{"formula": "H-adatom-decorated Ta_W in isolated 1L 2H-WSe2", "xc": "r2SCAN+rVV10 + SOC", "remark": "the same atoms are lower as another defect; such values missed their lab check", "(1-/0) charge transition level above the VBM [eV]": 1.54, "(1-/0) charge transition level below the CBM [eV]": -0.13, "ε(0/-1) vs. vacuum [eV]": -3.55, "(2-/1-) charge transition level above the VBM [eV]": 2.04, "(2-/1-) charge transition level below the CBM [eV]": -0.63, "ε(-1/-2) vs. vacuum [eV]": -3.05}
{"formula": "cubic indium sesquioxide", "case": "V_O–V_O center, most stable configuration of each charge state", "xc": "DD-r2SCAN", "remark": "the pair may not be bound; its two charges lie on unlike sites or axes; not checked against measurements", "(2+/4+) charge transition level above the VBM [eV]": 1.92, "pressure dependence of the (+4/+2) level above E_V, d(E_T − E_V)/dP [meV/GPa]": -24, "pressure coefficient of the (+4/+2) transition level relative to the conduction band, as depth below the CBM [meV/GPa]": 60}
{"formula": "α-Al2O3", "sg": "R-3c", "case": "P on O's site, net spin 0 μB at charge +3 and 1 μB at charge +2, in a metastable form at charge +2", "xc": "r²SCAN", "remark": "it has rearranged away from the named sites; one charge is never the lowest (negative U); this method missed its lab check", "(2+/3+) charge transition level above the VBM [eV]": 3.73, "(2+/3+) charge transition level below the CBM [eV]": 3.42}
{"formula": "indium gallium zinc oxide (InGaZnO4)", "sg": "P2/m", "case": "Li_Zn–V_In center, ordered-cation cell, In site, coordination number 6 (O), d_avg = 2.19 Å, M = 3 μB (q = +1), M = 2 μB (q = 0)", "xc": "HSE06", "remark": "the same atoms are lower as another defect", "(0/1+) charge transition level above the VBM [eV]": 0.38, "(0/1+) charge transition level below the CBM [eV]": 2.64}
{"formula": "m-hafnium dioxide", "case": "Ta_Hf center, μ_tot(q = +1) = 0 μB, μ_tot(q = 0) = 1 μB", "xc": "DD-r2SCAN", "(0/1+) charge transition level above the VBM [eV]": 4.96, "(0/1+) charge transition level below the CBM [eV]": 1.62}
{"formula": "lithium interstitial in amorphous Zr2Al2O7", "case": "averaged over cells with only the lowest-energy site of each counted", "xc": "HSE06 on r2SCAN geometries", "remark": "not checked against measurements; a learned potential made the glass; charge or spin leaves the guest in some cells", "(0/1+) charge transition level above the VBM [eV]": 4.53}
{"formula": "adatom of Au on free-standing monolayer WS2 (2H) under 2% biaxial compression", "xc": "HSE06", "remark": "such values missed their lab check", "(0/1+) charge transition level above the VBM [eV]": 0.40, "(0/1+) charge transition level below the CBM [eV]": 2.16, "ε(+1/0) vs. vacuum [eV]": -5.64, "(1-/0) charge transition level above the VBM [eV]": 2.23, "(1-/0) charge transition level below the CBM [eV]": 0.33, "ε(0/-1) vs. vacuum [eV]": -3.81}
{"formula": "rhombohedral barium titanium oxide", "sg": "R3m", "case": "Cr_Ba center", "xc": "DD-RSH-CAM", "remark": "less sure for a partly filled d or f shell; this method missed its lab check", "(1+/3+) charge transition level above the VBM [eV]": 1.36, "(1+/3+) charge transition level below the CBM [eV]": 3.94, "(0/1+) charge transition level above the VBM [eV]": 3.13, "(0/1+) charge transition level below the CBM [eV]": 2.17}
{"formula": "2H-molybdenum(IV) sulfide", "sg": "P6_3/mmc", "case": "Mg_Mo center", "xc": "r2SCAN+rVV10 with HSE06 band edges", "(1-/0) charge transition level above the VBM [eV]": 0.34, "(1-/0) charge transition level below the CBM [eV]": 1.14, "(2-/1-) charge transition level above the VBM [eV]": 0.92, "(2-/1-) charge transition level below the CBM [eV]": 0.56}
{"formula": "rock-salt magnesia", "case": "V_O center, most stable configuration of each charge state", "xc": "r²SCAN", "remark": "not checked against measurements", "(1+/2+) charge transition level above the VBM [eV]": 1.78, "pressure dependence of the (+2/+1) level above E_V, d(E_T − E_V)/dP [meV/GPa]": -24, "pressure coefficient of the (+2/+1) transition level relative to the conduction band, as depth below the CBM [meV/GPa]": 85}
{"formula": "h-BN", "sg": "P63/mmc", "case": "Au on B's site", "xc": "HSE06", "remark": "spin-orbit coupling matters here, and is left out; less sure for a partly filled d or f shell; the host's gap may be too narrow", "(0/1+) charge transition level above the VBM [eV]": 0.83, "(0/1+) charge transition level below the CBM [eV]": 4.68, "(1-/0) charge transition level above the VBM [eV]": 2.94, "(1-/0) charge transition level below the CBM [eV]": 2.57, "(2-/1-) charge transition level above the VBM [eV]": 3.62, "(2-/1-) charge transition level below the CBM [eV]": 1.89}
{"formula": "monoclinic ZrO2", "sg": "P21/c", "case": "Mg on Zr's site", "xc": "r2SCAN with HSE06 band edges", "remark": "the host's gap may be too narrow; the carriers probably lie mostly on the host's atoms", "(2-/0) charge transition level above the VBM [eV]": 1.26, "(2-/0) charge transition level below the CBM [eV]": 3.95}
{"formula": "ordered Hf0.5Zr0.5O2", "sg": "Cmmm", "case": "Cu_i center", "xc": "r2SCAN with HSE06 band edges", "remark": "a lower state may be missing; less sure for a partly filled d or f shell; the host's gap may be too narrow", "(2+/3+) charge transition level above the VBM [eV]": 0.85, "(2+/3+) charge transition level below the CBM [eV]": 4.44, "(1+/2+) charge transition level above the VBM [eV]": 2.18, "(1+/2+) charge transition level below the CBM [eV]": 3.12}
{"formula": "an adatom of K on free-standing monolayer 1T-PtS2", "xc": "dielectric-dependent range-separated hybrid r2SCAN", "remark": "the defect holds the carrier little better than the perfect sheet does; such values missed their lab check", "(1-/0) charge transition level above the VBM [eV]": 3.00, "(1-/0) charge transition level below the CBM [eV]": 0.16, "ε(0/-1) vs. vacuum [eV]": -4.27}
{"formula": "rhombohedral germanium monotelluride", "case": "Cr_Ge center", "xc": "r2SCAN+rVV10 with HSE06 band edges", "remark": "spin-orbit coupling matters here, and is left out; less sure for a partly filled d or f shell; this method missed its lab check", "(1-/0) charge transition level above the VBM [eV]": 0.47, "(1-/0) charge transition level below the CBM [eV]": 0.25}
{"formula": "diamond cubic Si", "sg": "Fd-3m", "case": "interstitial Ta", "xc": "HSE06", "remark": "a lower state may be missing; spin-orbit coupling matters here, and is left out; less sure for a partly filled d or f shell; a charge may not be stable; this method missed its lab check", "(1+/2+) charge transition level above the VBM [eV]": 0.34, "(1+/2+) charge transition level below the CBM [eV]": 0.80, "(0/1+) charge transition level above the VBM [eV]": 0.55, "(0/1+) charge transition level below the CBM [eV]": 0.59, "measured": "Si (Fd-3m): defect level above the valence band 0.19 eV (for Ta, double donor, probably interstitial), defect level above the valence band 0.19 eV (single crystal, for Ta, double donor, interstitial Ta, DLTS), defect level below the conduction band 0.58 eV (for Ta, donor, interstitial), defect level below the conduction band 0.58 eV (for Ta, donor, probably interstitial)"}
{"formula": "free-standing ML 2H-MoSe2 containing a same-plane V_SeV_Se divacancy", "xc": "r2SCAN+rVV10", "remark": "such values missed their lab check", "(1-/0) charge transition level above the VBM [eV]": 1.19, "(1-/0) charge transition level below the CBM [eV]": 0.38, "ε(0/-1) vs. vacuum [eV]": -4.39, "(2-/1-) charge transition level above the VBM [eV]": 2.05, "(2-/1-) charge transition level below the CBM [eV]": -0.48, "ε(-1/-2) vs. vacuum [eV]": -3.53}
{"formula": "zinc-blende InP", "sg": "F-43m", "case": "interstitial As", "xc": "HSE06", "remark": "a lower state may be missing; the guest may have taken a host atom's site; this method missed its lab check", "(0/1+) charge transition level above the VBM [eV]": 0.80, "(0/1+) charge transition level below the CBM [eV]": 0.61}
{"formula": "B20 ruthenium monosilicide", "case": "H_i center", "xc": "r2SCAN with HSE06 band edges + a hydrogenic model with r2SCAN's band mass", "remark": "an unsure finite-size correction; spin-orbit coupling matters here, and is left out; a level near a band edge may be too shallow; this method missed its lab check", "(0/1+) charge transition level above the VBM [eV]": 0.73, "(0/1+) charge transition level below the CBM [eV]": 0.01}
{"formula": "one N atom replacing one O atom in amorphous In-Zn oxide (In:Zn atomic ratio 5:1)", "case": "O site originally coordinated by two Zn at 1.87 and 1.91 Å and one In at 2.03 Å", "xc": "r²SCAN", "remark": "a learned potential made the glass; not checked against measurements, and a related check on crystals missed; one site in one model; in a larger cell the conduction band may take its electrons", "(1-/1+) charge transition level above the VBM [eV]": 1.10}
{"formula": "ordered Sc0.125Al0.875N", "sg": "Cm", "case": "Cr_i center, alloy with ordered site occupancies", "xc": "r2SCAN with HSE06 band edges", "remark": "a lower state may be missing; less sure for a partly filled d or f shell; an unsure finite-size correction; the host's gap may be too narrow", "(2+/3+) charge transition level above the VBM [eV]": 2.49, "(2+/3+) charge transition level below the CBM [eV]": 2.86, "(1+/2+) charge transition level above the VBM [eV]": 3.21, "(1+/2+) charge transition level below the CBM [eV]": 2.13}
{"formula": "ordered Ga0.125Al0.875N", "sg": "Cm", "case": "P_Ga center, alloy with ordered site occupancies", "xc": "DD-RSH-CAM", "(0/2+) charge transition level above the VBM [eV]": 4.59, "(0/2+) charge transition level below the CBM [eV]": 1.40}
{"formula": "zinc-blende indium(III) arsenide", "sg": "F-43m", "case": "Pb_In center", "xc": "DD-RSH-CAM + a hydrogenic model with r2SCAN's band mass", "remark": "spin-orbit coupling matters here, and is left out; this method missed its lab check", "(0/1+) charge transition level above the VBM [eV]": 0.53, "(0/1+) charge transition level below the CBM [eV]": 0.00}
{"formula": "cubic yttrium(III) oxide", "sg": "Ia-3", "case": "Ge_Y center, substitutional site 8a, coordination number 6 with O ligands, mean bond length at the site 2.28 Å", "xc": "r2SCAN with HSE06 band edges", "remark": "the host's gap may be too narrow; this method missed its lab check", "(1-/1+) charge transition level above the VBM [eV]": 3.62, "(1-/1+) charge transition level below the CBM [eV]": 2.04}
{"formula": "cubic Sc2O3", "sg": "Ia-3", "case": "As on O's site", "xc": "DD-RSH-CAM", "remark": "a charge may not be stable; the host's gap may be too wide; this method missed its lab check", "(3+/4+) charge transition level above the VBM [eV]": 2.85, "(3+/4+) charge transition level below the CBM [eV]": 4.42}
{"formula": "substitutional Au on the S site in freestanding 1T-SnS2 monolayer", "xc": "r2SCAN+rVV10 + SOC", "remark": "depends on the cell's size; such values missed their lab check", "(1-/0) charge transition level above the VBM [eV]": 2.17, "(1-/0) charge transition level below the CBM [eV]": -0.21, "ε(0/-1) vs. vacuum [eV]": -4.94}
{"formula": "β-trisilicon tetranitride", "case": "Nb_Si center, μ_tot(q = -1) = 2 μB, μ_tot(q = -2) = 1 μB", "xc": "DD-r2SCAN", "(2-/1-) charge transition level above the VBM [eV]": 5.86, "(2-/1-) charge transition level below the CBM [eV]": 1.09}
{"formula": "(OH)_Se substitutional defect in an isolated GaSe monolayer", "xc": "dielectric-dependent range-separated hybrid r2SCAN", "remark": "such values missed their lab check", "(0/1+) charge transition level above the VBM [eV]": 1.98, "(0/1+) charge transition level below the CBM [eV]": 1.76, "ε(+1/0) vs. vacuum [eV]": -4.82, "(1-/0) charge transition level above the VBM [eV]": 2.39, "(1-/0) charge transition level below the CBM [eV]": 1.35, "ε(0/-1) vs. vacuum [eV]": -4.40}
{"formula": "ceria (cerium(IV) oxide)", "case": "Si_Ce center", "xc": "r2SCAN with HSE06 band edges", "remark": "r2SCAN misplaces the host's 4f levels; the host's gap may be too narrow; the carriers probably lie mostly on the host's atoms", "(3+/4+) charge transition level above the VBM [eV]": 0.43, "(3+/4+) charge transition level below the CBM [eV]": 3.19, "(0/3+) charge transition level above the VBM [eV]": 1.24, "(0/3+) charge transition level below the CBM [eV]": 2.38}
{"formula": "one N atom replacing one O atom in amorphous Ga-Zn oxide (Ga:Zn atomic ratio 1:5)", "case": "fourfold O site in the pristine host, with Ga at 1.87 Å and Zn at 2.02, 2.03 and 2.12 Å", "xc": "r²SCAN", "remark": "a learned potential made the glass; not checked against measurements, and a related check on crystals missed; one site in one model", "(1-/1+) charge transition level above the VBM [eV]": 0.35}
{"formula": "N on O's site in amorphous In-Ga-Zn oxide (In:Ga:Zn = 1:2:1)", "case": "at an O site originally bonded to Ga at 1.88 Å, Ga at 1.93 Å, Ga at 1.98 Å", "xc": "r²SCAN", "remark": "a learned potential made the glass; not checked against measurements, and a related check on crystals missed; one site in one model; includes a lasting rearrangement of the glass", "(1-/1+) charge transition level above the VBM [eV]": 0.78}
{"formula": "tetragonal lead titanium oxide", "sg": "P4mm", "case": "C_Pb center", "xc": "r2SCAN with HSE06 band edges", "remark": "a charge may not be stable; the host's gap is unsure", "(0/2+) charge transition level above the VBM [eV]": 2.44, "(0/2+) charge transition level below the CBM [eV]": 0.62, "(2-/0) charge transition level above the VBM [eV]": 2.53, "(2-/0) charge transition level below the CBM [eV]": 0.53}